Cs2Ag2ZrTe4 (C222)
functional: r2SCAN+rVV10
number of electrons in occupied 5p states per Cs atom: 6.0
occupied Cs 5p band centre relative to the VBM: -8.67 eV
number of electrons in occupied 4d states per Ag atom: 9.9
occupied Ag 4d band centre relative to the VBM: -3.94 eV
number of electrons in occupied 4d states per Zr atom: 3.0
occupied Zr 4d band centre relative to the VBM: -2.01 eV

CaCu3Cr2Sb2O12 (Pn-3)
functional: r2SCAN+U
Cu–O nearest-neighbor distance: 1.96 Å
Sb–O nearest-neighbor distance: 1.98 Å
Cr–O nearest-neighbor distance: 1.99 Å
Ca–O nearest-neighbor distance: 2.62 Å

Ba2NiRhIn6 (R-3m)
functional: DFT-r2SCAN
number of electrons in occupied 5p states per Ba atom: 5.9
band center ε_5p − E_F of occupied Ba states: -14.32 eV
number of electrons in occupied 3d states per Ni atom: 8.9
band center ε_3d − E_F of occupied Ni states: -2.24 eV
number of electrons in occupied 4d states per Rh atom: 8.5
band center ε_4d − E_F of occupied Rh states: -2.73 eV

Zr2Ti3Nb2 (C2/m)
functional: DFT-r2SCAN
modulus of rigidity: 18.7 GPa
Young's modulus: 52.9 GPa
Poisson's ratio ν: 0.42
density: 6.33 g/cm^3
hydrostatic bulk modulus: 106 GPa
elastic anisotropy index Aᵁ: 3.0

Ba2CaNpS6 (P21/c)
functional: r2SCAN+rVV10
VB1–VB2 splitting in the spin channel of the VBM: 0.00 eV

Zr2PdPt5 (Pbam)
functional: DFT-r2SCAN
PDOS(E_F) of zirconium 4d orbitals per eV per atom of Zr: 0.26
PDOS(E_F) of palladium 4d orbitals per eV per atom of Pd: 0.041
PDOS(E_F) of platinum 5d orbitals per eV per atom of Pt: 0.036

Ru2NbGe (I4/mmm)
functional: DFT-r2SCAN
unscreened intraband plasma energy: 4.31 eV
smallest principal Drude plasma energy ħω_p: 2.53 eV
lowest plasmon energy: 14.30 eV
opaque-surface solar absorptance α_sol: 45 %
visible light transmittance of a 10 nm film: 12 %
energy width ΔE of the hyperbolic window: 0.43 eV

2H-NbS2
functional: r2SCAN+rVV10 shifted to the HSE06 gap
n_o(589 nm): 3.20
refractive index n_c at 589 nm: 2.20